Calculated properties

## (110) Sc4AgIn3 surface (No. 123)
r2SCAN meta-GGA results
surface energy γ: 1.11 J/m^2

## (211) La2Au5Ge3 surface (No. 72)
r2SCAN meta-GGA results
surface energy γ: 0.90 J/m^2

## (10-10) LuRu3B2 surface (No. 191)
r2SCAN meta-GGA results
surface energy γ: 2.34 J/m^2

## InAl3Sb4 (P-43m), (100) surface
r2SCAN+rVV10 results
surface energy γ: 0.93 J/m^2